{"formula": "Y3WB7", "sg": "#63", "case": "(W_Y + Y_W) defect complex, charge: 0", "xc": "DFT-r2SCAN", "energy to exchange two nearby atoms [eV]": 4.38}
{"formula": "Ta2PdS6", "sg": "C2/m", "case": "(40-1) surface, ending in S over S, Ta, S and Pd", "xc": "r2SCAN+rVV10", "tensile surface stress averaged over directions [N/m]": 0.5}
{"formula": "stannic oxide (SnO2)", "sg": "#60", "case": "(010) surface, top layer 2 O, then 2 Sn, from the bulk band edges", "xc": "DFT-HSE06", "ionization potential [eV]": 8.5, "expt.": "SnO2 (P42/mnm): ionisation energy 7.9 eV"}
{"formula": "monoclinic zirconium oxide", "sg": "#14", "case": "Sr-Sr pair (Sr_Zr–Sr_Zr)", "xc": "PBE0", "remark": "the host may rearrange around Sr_Zr–Sr_Zr(0); the host may rearrange around Sr_Zr(0)", "binding energy (positive if they attract) (Sr_Zr(0) + Sr_Zr(0) → Sr_Zr–Sr_Zr(0)) [eV]": 1.41}
{"formula": "La3CuGeSe7", "sg": "#173", "case": "La-on-Cu antisite defect (La_Cu), growth conditions most conducive to defect formation", "xc": "r2SCAN+rVV10 with HSE06 band edges", "remark": "further charges may be stable", "formation energy with Fermi level at valence band top (charge +2) [eV]": 0.24, "formation energy with Fermi level at valence band top (charge 0) [eV]": 4.00}
{"formula": "YBiSe3", "sg": "#11", "case": "Se-site F (F_Se), Wyck. 2e, frac. coords 0.98 0.25 0.66, defect's lowest-energy growth limit", "xc": "r2SCAN+rVV10 with HSE06 band edges", "remark": "further charges may be stable", "formation energy with Fermi level in mid gap [eV]": 0.95}
{"formula": "tetragonal stannous oxide", "case": "vacancy-In pair (Vac_Sn–In_Sn)", "xc": "DFT-HSE06", "remark": "shallow levels aren't counted", "highest stable charge [e]": -1, "lowest stable charge [e]": -3}
{"formula": "Ba2BiAlS5", "sg": "Cmc21", "case": "(010) surface, ending in S over S, from the bulk band edges", "xc": "r2SCAN+rVV10", "ionization potential [eV]": 6.4}
{"formula": "MgCdTe2", "sg": "#122", "case": "Cd vacancy defect (Vac_Cd), growth conditions most conducive to defect formation", "xc": "r2SCAN+rVV10 with HSE06 band edges", "formation energy with Fermi level in mid gap [eV]": 1.42}
{"formula": "TbBi2O4Br", "sg": "#123", "case": "Br-on-O antisite defect (Br_O), growth conditions most conducive to defect formation", "xc": "r2SCAN with HSE06 band edges", "formation energy with Fermi level at valence band top (charge +1) [eV]": 0.94, "formation energy with Fermi level at valence band top (charge 0) [eV]": 3.20}
{"formula": "YCuS2", "sg": "P212121", "case": "(010) surface, ending in S over S, from the bulk band edges", "xc": "DFT-r2SCAN", "electron affinity [eV]": 4.5}
{"formula": "Mg2CdO3", "sg": "#164", "case": "Mg-site Li (Li_Mg)", "xc": "r2SCAN with HSE06 band edges", "remark": "further charges may be stable", "unpaired electrons (charge 0)": 1, "unpaired electrons (charge -1)": 0.00}
{"formula": "CdBe2Se3", "sg": "#43", "case": "Se-site Br (Br_Se), 16b position, fractional coordinates 0.03, 0.42, 0.62, optimal growth conditions for forming the defect", "xc": "r2SCAN with HSE06 band edges", "formation energy with Fermi level at valence band top (charge +1) [eV]": -0.91, "formation energy with Fermi level at valence band top (charge -1) [eV]": 4.80}
{"formula": "Ba3Al2As4", "sg": "Pnma", "case": "(011) surface, ending in Ba over As, from the bulk band edges", "xc": "r2SCAN+rVV10", "ionization potential [eV]": 3.8}
{"formula": "Sn2Te3", "sg": "Pnma", "case": "(102) surface, ending in Sn over Te", "xc": "r2SCAN+rVV10", "tensile surface stress averaged over directions [N/m]": 0.6}
{"formula": "Cd2OSe", "sg": "#122", "case": "O-site N (N_O), growth conditions most conducive to defect formation", "xc": "r2SCAN with HSE06 band edges", "formation energy with Fermi level at valence band top (charge +1) [eV]": 3.06, "formation energy with Fermi level at valence band top (charge 0) [eV]": 2.95, "formation energy with Fermi level at valence band top (charge -1) [eV]": 3.72}